First-principles data

uncharged aqueous species [Sr(C$_2$H$_4$NO$_2$)(OH)(H$_2$O)$_6$], dodecahedral, singlet, ligand bound by 1 carboxyl O; ligand, in any protonation state: glycinate; B3LYP-D4/C-PCM with 12 explicit outer waters; average Sr–O bond distance for coordinated carboxy groups: 2.586 Å; average strontium–hydroxide bond distance: 2.571 Å; Sr–water bond distance (avg.): 2.716 Å; number of H-bonds donated to outer-shell waters: 10; no. of H-bonds accepted from outer H₂O: 10